{"compound": "Ga2SSe2", "space_group": "Imm2", "system": "+2% isotropic strain within the (001) plane", "method": "HSE06", "calculated energy gap [eV]": 2.38}
{"compound": "AlPO4 (aluminum orthophosphate)", "space_group": "P2_1", "system": "+1.2% isotropic strain within the (001) plane", "method": "HISS", "calculated energy gap [eV]": 8.24, "experimental value": "unstrained AlPO4 (phase not stated): optical gap 8.1 eV"}